AcAlO3 [Pm-3m] | a fit to the RPA's screening (on r2SCAN's bands) | inverse screening length μ: 1.52 Å⁻¹
As1 K1 Zn1 [P63/mmc] | HSE06 hybrid DFT | calculated minimum direct energy gap: 1.08 eV | volumetric mass density: 3.71 g/cc | energy above the lowest-energy combination of other phases: -91 meV per atom
Cu1 Gd2 O6 Ti1 [P21/m] | r2SCAN meta-GGA | maximum magnetic moment on an individual atom: 6.86 Bohr magnetons | spontaneous magnetization: 0.00 T | E(lowest non-FM order) − E(FM): -22 meV per magnetic atom
O3 Pb1 Ti1 [P63mc] | r2SCANh | magnetization M: 0.0 Bohr magnetons per atom